Computed values

With self-consistent phonons (a learned potential corrected by PBEsol, on DFT's structure as the potential relaxed it when warm), we obtain for Na3SbSeS3 in R3m (temperature: 300) a temperature from which it is stable by SCPH in a potential corrected to PBEsol of 760 K.